DFT results

GGA-PBEsol run on monoclinic Na2UTe2O10 (C2/m, monoclinic), neutral missing oxygen atom (site 4 of 5), 30-atom cell finished: largest shift of a host atom = 0.390 Å
HSE06 run on Ba2PbB6O12 (R-3), neutral Pb interstitial, 42-atom cell finished: largest shift of a host atom = 1.459 Å
r²SCAN run on trigonal Pd2AuSe3 (P-3m1, trigonal), neutral palladium self-interstitial, 36-atom cell finished: largest shift of a host atom = 0.238 Å
r²SCAN run on monoclinic BaMg2Sb2 (C2/c, monoclinic), neutral antimony self-interstitial, 40-atom cell finished: largest shift of a host atom = 1.154 Å
r²SCAN run on Zr6CN2 (P-31m), neutral C interstitial, 27-atom cell finished: largest shift of a host atom = 0.112 Å
r²SCAN run on IrRh (R-3m), neutral C interstitial, 32-atom cell finished: largest shift of a host atom = 0.100 Å
r²SCAN run on rhombohedral Ga7AlAs7Sb (R3m, rhombohedral), neutral aluminum self-interstitial, 48-atom cell finished: largest shift of a host atom = 2.567 Å
r²SCAN run on CdZn3S3Te (Cm), neutral Cd interstitial, 32-atom cell finished: largest shift of a host atom = 1.359 Å
r²SCAN run on triclinic Sr3Zn8Ga3 (P-1, triclinic), neutral zinc self-interstitial, 28-atom cell finished: largest shift of a host atom = 2.208 Å
r²SCAN run on tetragonal Cr2Rh3 (I4/mmm, tetragonal), neutral helium interstitial, 25-atom cell finished: largest shift of a host atom = 0.297 Å
r²SCAN run on hexagonal TiNbAlN (P-6m2, hexagonal), neutral antisite niobium on the aluminum sublattice (next to 6 Al and 6 Ti), 32-atom cell finished: largest shift of a host atom = 0.072 Å
r²SCAN run on rhombohedral Hf6NbC7 (R-3m, rhombohedral), neutral oxygen interstitial, 42-atom cell finished: largest shift of a host atom = 0.200 Å
GGA-PBEsol run on rhombohedral H6Cu3NiO6Cl2 (R-3m, rhombohedral), neutral argon interstitial, 36-atom cell finished: largest shift of a host atom = 1.185 Å
r²SCAN run on monoclinic Y3Sc5N8 (C2/m, monoclinic), neutral copper interstitial, 32-atom cell finished: largest shift of a host atom = 0.439 Å
r²SCAN run on cubic HfFe5 (F-43m, cubic), neutral carbon interstitial, 24-atom cell finished: largest shift of a host atom = 0.383 Å
r²SCAN run on YAsTe (P4/nmm), neutral As-on-Te antisite, 48-atom cell finished: largest shift of a host atom = 0.198 Å